DFT results

[DD-PBE0 on HSE06 geometries] wurtzite gallium(III) nitride (P6₃mc, hexagonal), calcium–fluorine complex (Ca_Ga–F_N), charge 0, spin 1/2, about C1 symmetry, nucleus: Ga with 4 N at 1.93 to 1.95 Å, 3.12 Å from the atom with the most spin (remark: this charge is never the stable one; the isotropic part lacks core polarization): ⁶⁹Ga isotropic hyperfine coupling = 93.1 MHz, ⁶⁹Ga anisotropic hyperfine parameter b (A∥ = a + 2b) = 4.13 MHz